Hg2Mg2S3Se [R3m], under biaxial strain of -2% in the (11-20) plane / DFT-PBEsol (remark: without LO-TO splitting) / highest phonon wavenumber at q = 0 (without LO–TO splitting): 360 cm-1
NiCo2Ru2 [P2/m], under biaxial strain of -2% in the (001) plane / PBEsol+DMFT / highest long-lived on-site d-electron moment in the paramagnetic (PM) phase: 1.067 Bohr magnetons / maximum short-time (τ = 0) d-shell moment: 1.699 Bohr magnetons / mass enhancement m*/m: 2.239